Simulation summary

a free-standing (100) film of 12 cation layers cut from tetragonal (P42/nmc) ZrO2, indexed on a 3.6 × 3.6 × 5.2 Å cell, bare by r2SCAN+rVV10 (remark: not checked against measurements) -> mean bond length in cation plane 1 from each surface, averaged over both sides 2.115 Å, mean bond length in cation plane 2 from each surface, averaged over both sides 2.146 Å, mean bond length in cation plane 3 from each surface, averaged over both sides 2.118 Å, mean bond length in cation plane 4 from each surface, averaged over both sides 2.149 Å, mean bond length in cation plane 5 from each surface, averaged over both sides 2.138 Å, mean bond length in cation plane 6 from each surface, averaged over both sides 2.150 Å
8-cation-layer rutile (P42/mnm) TiO2(100) slab in vacuum, bare by r2SCAN+rVV10 (remark: not checked against measurements) -> mean bond length in cation plane 1 from each surface, averaged over both sides 1.882 Å, mean bond length in cation plane 2 from each surface, averaged over both sides 1.938 Å, mean bond length in cation plane 3 from each surface, averaged over both sides 1.950 Å, mean bond length in cation plane 4 from each surface, averaged over both sides 1.951 Å
antipolar o-HfO2 (100) film (Pbca, freestanding, 6 cation layers thick), indexed on a 10.0 × 5.2 × 5.0 Å cell, with 2 H2O taken up on each face per 26 Å² cell by r2SCAN+rVV10 (remark: not checked against measurements) -> mean bond length in cation plane 1 from each surface, averaged over both sides 2.119 Å, mean bond length in cation plane 2 from each surface, averaged over both sides 2.133 Å, mean bond length in cation plane 3 from each surface, averaged over both sides 2.132 Å
a free-standing (110) film of 8 cation layers cut from polar orthorhombic (Pca21) Hf0.5Zr0.5O2, polar axis c, Hf and Zr in alternate planes, with 2 H2O taken up on each face per 37 Å² cell by r2SCAN+rVV10 (remark: not checked against measurements; sensitive to the arrangement of H) -> mean cation–anion bond length in cation layer 1 (numbered from the higher-vacuum-level side) 2.099 Å, mean cation–anion bond length in cation layer 2 (numbered from the higher-vacuum-level side) 2.128 Å, mean cation–anion bond length in cation layer 3 (numbered from the higher-vacuum-level side) 2.137 Å, mean cation–anion bond length in cation layer 4 (numbered from the higher-vacuum-level side) 2.137 Å, mean cation–anion bond length in cation layer 5 (numbered from the higher-vacuum-level side) 2.137 Å, mean cation–anion bond length in cation layer 6 (numbered from the higher-vacuum-level side) 2.138 Å
a free-standing (001) film of 5 cation layers cut from α-PbO2-type (Pbcn) SnO2, indexed on a 4.7 × 5.7 × 5.2 Å cell, bare by r2SCAN+rVV10 (remark: not checked against measurements) -> mean bond length in cation plane 1 from each surface, averaged over both sides 2.042 Å, mean bond length in cation plane 2 from each surface, averaged over both sides 2.063 Å, mean bond length in cation plane 3 from each surface, averaged over both sides 2.061 Å
free-standing α-Al2O3(10-10) thin film (corundum, R-3c, 8 cation layers), indexed on a 4.8 × 4.8 × 13.0 Å cell, bare by r2SCAN+rVV10 (remark: not checked against measurements) -> mean bond length in cation plane 1 from each surface, averaged over both sides 1.806 Å, mean bond length in cation plane 2 from each surface, averaged over both sides 1.872 Å, mean bond length in cation plane 3 from each surface, averaged over both sides 1.890 Å, mean bond length in cation plane 4 from each surface, averaged over both sides 1.899 Å
free-standing (100) film of 2 cation layers cut from body-centred tetragonal (P42/mnm) ZnO, indexed on a 5.5 × 5.5 × 3.3 Å cell, bare by r2SCAN+rVV10 (remark: not checked against measurements) -> mean bond length in cation plane 1 from each surface, averaged over both sides 1.891 Å
free-standing α-Ga2O3(11-20) thin film (corundum, R-3c, 6 cation layers), indexed on a 5.0 × 5.0 × 13.4 Å cell, bare by r2SCAN+rVV10 (remark: not checked against measurements) -> mean bond length in cation plane 1 from each surface, averaged over both sides 1.930 Å, mean bond length in cation plane 2 from each surface, averaged over both sides 1.967 Å, mean bond length in cation plane 3 from each surface, averaged over both sides 1.985 Å